DFT results

| formula | symmetry | case | method | density of states within about 0.4 eV of the Fermi level [states/eV per atom] |
|---|---|---|---|---|
| MoNbAs3 | C2/m | neutral Mo-on-Nb antisite, 30-atom cell | r²SCAN | 0.455 |
| Y4PSe2S | P2/m | Sb atom occupying a P lattice site, 1 in 4 | r2SCAN+D3(BJ) | 0.372 |